surface reaction SiH3Cl* → SiH3* + Cl* on the silicon-terminated (111) face of C54-phase TiSi2 at an initial C6H6 coverage of 1.7 per nm², 1.82 nm² cell; harmonic transition-state theory on RPBE//rev-vdW-DF2 (remark: a pose with a barely broken bond is lower; an adsorbed state may be short-lived; only an estimate, as no saddle converged; the reactant is unbound in this method, so this means little); log10 of the forward rate constant in s⁻¹ at 200 °C 10.5; log10 of the forward rate constant in s⁻¹ at 300 °C 10.8; log10 of the forward rate constant in s⁻¹ at 400 °C 11.1